crystal & symmetry & functional & result \\
\hline
C$_{12}$H$_{18}$N$_4$O$_2$ & C2/c, monoclinic & r2SCAN+rVV10 & per-atom electron population of the occupied N(2p) states 3.3; centre of gravity of the occupied N 2p states with respect to the top of the valence band -4.72 eV \\
MgPt2 & C2/m & DFT (r2SCAN) & per-atom electron population of the occupied Pt(5d) states 9.2; occupied Pt 5d band centre relative to E$_F$ -3.14 eV \\
FeCoNiZn & F-43m, cubic & DFT (r2SCAN) & per-atom electron population of the occupied Zn(3d) states 10; occupied Zn 3d band centre relative to E$_F$ -7.38 eV \\
Hf$_2$Cu$_2$Ga$_3$ & C2/m, monoclinic & DFT (r2SCAN) & per-atom electron population of the occupied Ga(4p) states 2.5; occupied Ga 4p band centre relative to E$_F$ -3.72 eV \\
CsLaTa$_2$O$_7$ & P4/mmm, tetragonal & DFT (r2SCAN) & per-atom electron population of the occupied Ta(5d) states 2.4; centre of gravity of the occupied Ta 5d states with respect to the top of the valence band -3.62 eV; per-atom electron population of the occupied O(2p) states 4.9; centre of gravity of the occupied O 2p states with respect to the top of the valence band -2.25 eV \\
TiSnS$_2$ & P6$_3$/mmc, hexagonal & DFT (r2SCAN) & per-atom electron population of the occupied Ti(3d) states 2.8; occupied Ti 3d band centre relative to E$_F$ -2.74 eV; per-atom electron population of the occupied Sn(5s) states 1.7; occupied Sn 5s band centre relative to E$_F$ -6.51 eV; per-atom electron population of the occupied Sn(5p) states 2.1; per-atom electron population of the occupied S(3p) states 4.6 \\
ordered Rb$_{0.375}$K$_{0.625}$Cl & R-3m, rhombohedral & r2SCAN+rVV10 & per-atom electron population of the occupied Rb(4p) states 6.0; centre of gravity of the occupied Rb 4p states with respect to the top of the valence band -8.13 eV; per-atom electron population of the occupied K(3p) states 6.0; centre of gravity of the occupied K 3p states with respect to the top of the valence band -10.84 eV; per-atom electron population of the occupied Cl(3p) states 5.8; centre of gravity of the occupied Cl 3p states with respect to the top of the valence band -0.40 eV \\
V$_2$Fe$_3$Pt$_4$ & C2/m, monoclinic & DFT (r2SCAN) & per-atom electron population of the occupied V(3d) states 3.9; occupied V 3d band centre relative to E$_F$ -2.05 eV; per-atom electron population of the occupied Fe(3d) states 6.6; occupied Fe 3d band centre relative to E$_F$ -3.30 eV; per-atom electron population of the occupied Pt(5d) states 9.0; occupied Pt 5d band centre relative to E$_F$ -4.03 eV \\
Ti$_5$RhGa$_6$ & Immm, orthorhombic & DFT (r2SCAN) & per-atom electron population of the occupied Ti(3d) states 2.9; occupied Ti 3d band centre relative to E$_F$ -1.62 eV; per-atom electron population of the occupied Rh(4d) states 8.3; occupied Rh 4d band centre relative to E$_F$ -2.81 eV; per-atom electron population of the occupied Ga(4s) states 1.1; occupied Ga 4s band centre relative to E$_F$ -7.15 eV \\
Sc$_3$RhInAl$_2$Ge$_2$ & Amm2, orthorhombic & DFT (r2SCAN) & per-atom electron population of the occupied Sc(3d) states 1.9; occupied Sc 3d band centre relative to E$_F$ -2.31 eV; per-atom electron population of the occupied Rh(4d) states 8.4; occupied Rh 4d band centre relative to E$_F$ -3.19 eV; per-atom electron population of the occupied In(5s) states 1.0; occupied In 5s band centre relative to E$_F$ -6.96 eV \\
Sr$_3$Mg$_7$Pt$_4$ & C2/m, monoclinic & DFT (r2SCAN) & per-atom electron population of the occupied Pt(5d) states 9.5; occupied Pt 5d band centre relative to E$_F$ -3.13 eV \\
SrCu$_4$Ga$_2$ & I4/mcm, tetragonal & DFT (r2SCAN) & per-atom electron population of the occupied Cu(3d) states 9.7; occupied Cu 3d band centre relative to E$_F$ -3.24 eV; per-atom electron population of the occupied Ga(4s) states 1.4; occupied Ga 4s band centre relative to E$_F$ -6.60 eV; per-atom electron population of the occupied Ga(4p) states 2.9; occupied Ga 4p band centre relative to E$_F$ -2.83 eV \\
CsAsH$_2$ & Pmmn, orthorhombic & r2SCAN+rVV10 & per-atom electron population of the occupied H(1s) states 1.0; centre of gravity of the occupied H 1s states with respect to the top of the valence band -6.22 eV \\
K$_2$TaO$_3$F & I4mm, tetragonal & DFT (r2SCAN) & per-atom electron population of the occupied K(3p) states 6.0; centre of gravity of the occupied K 3p states with respect to the top of the valence band -11.91 eV; per-atom electron population of the occupied Ta(5d) states 2.4; centre of gravity of the occupied Ta 5d states with respect to the top of the valence band -3.62 eV; per-atom electron population of the occupied O(2p) states 5.0; centre of gravity of the occupied O 2p states with respect to the top of the valence band -2.21 eV \\